Simulation summary

With r²SCAN, we obtain for monoclinic RbAgI2O6 (space group Pm) (remark: without LO-TO splitting) a highest zone-center phonon frequency of 800 cm⁻¹.
Calculations on cubic HfCu3S4 (space group P-43m) with GGA-PBEsol yield a volume of 20.3 Å³ per atom.